Calculated properties

| Compound | Space group | Functional | Result |
|---|---|---|---|
| KLiNpCl6 | P-31c | r2SCAN+rVV10 shifted to the HSE06 gap | ordinary index no at 589 nm (E ⊥ c) 1.72; refractive index along the c axis at 589 nm 1.69 |
| YSCl | Pmmn, no. 59 | r2SCAN+rVV10 | me*[100] 0.68 m_e; me*[001] 1.0 m_e; electron effective mass me* along the b direction 1.6 m_e |
| ordered Hf2.5Zr2.5Sn3 | Amm2, no. 38 | r²SCAN | B0 116 GPa |
| cubic CaMn7O12 | - | r2SCAN+U | elastic constant C11 291 GPa; elastic constant C12 152 GPa; elastic constant C44 87.3 GPa |